Calculated properties

compound	case	theory	remark	ground-state C partial charge from intrinsic atomic orbitals [e]
4H-SiC/SiO2 heterostructure formed on the polar faces (model no. 4)	C atom (bonded to 1 C at 1.65 Å and 3 Si at 1.91 to 1.94 Å; 1.3 Å from the defect's centre; 1.3 Å into the 4H-SiC from the interface at the Si face (0001) of 4H-SiC) at a regular C-C bond with added O (charge 0; 0.5 Å into the 4H-SiC from the interface at the Si face (0001) of 4H-SiC) in a stack	DFT-HSE06	one small model of the interface; a bond of the stack has broken; the named bond stays whole, and another breaks	-0.81